First-principles data

Formula	Symmetry	Theory	Result
FeCr2Se4	C2/m	r²SCAN	N(E) within ~0.2 eV of E_F 0.801 states/eV per atom
TiNbAl4	#22	GGA-PBE	N(E) within ~0.2 eV of E_F 1.039 states/eV per atom; spin polarisation near the Fermi level 11.32 %; maximum spin magnetic moment on a single atom 0.268 μB